DFT results

Ga9Cu2Mg3 (#71) was studied in r²SCAN, where its reflectance at a wavelength of 450 nm equals 75 %, its reflectance at a wavelength of 550 nm equals 71 %, its reflectance at a wavelength of 633 nm equals 69 % and its reflectance at a wavelength of 650 nm equals 69 %.